First-principles data

- barylite-1O (BaBe2Si2O7): hybrid DFT (HSE06) calculated least direct gap 7.98 eV